orthorhombic NaBa4Cd3 (space group #47) by r2SCAN meta-GGA → modulus of elasticity in shear 10 GPa, tensile modulus 25 GPa
tetragonal Y5Ni2Bi (space group #140) by r2SCAN meta-GGA → modulus of elasticity in shear 22 GPa, tensile modulus 59 GPa
monoclinic Mn3Ga2O8 (space group #12) by r2SCAN+U → modulus of elasticity in shear 65 GPa, tensile modulus 165 GPa
Ti2Ni3Si (space group P63/mmc) by r2SCAN meta-GGA → modulus of elasticity in shear 108 GPa, tensile modulus 275 GPa
triclinic InAsSe (space group #2) by r2SCAN+rVV10 → modulus of elasticity in shear 17 GPa, tensile modulus 43 GPa
orthorhombic GeO2 (space group #43) by r2SCAN+rVV10 → modulus of elasticity in shear 16 GPa, tensile modulus 41 GPa; vs expt.: GeO2 (amorphous, vitreous): shear modulus = 18.1 GPa (298 K), Young's modulus = 43.3 GPa (298 K)
tetragonal Hf4TaN5 (space group #87) by r2SCAN meta-GGA → modulus of elasticity in shear 159 GPa, tensile modulus 405 GPa
orthorhombic TaNiB2 (space group #62) by r2SCAN meta-GGA → modulus of elasticity in shear 197 GPa, tensile modulus 486 GPa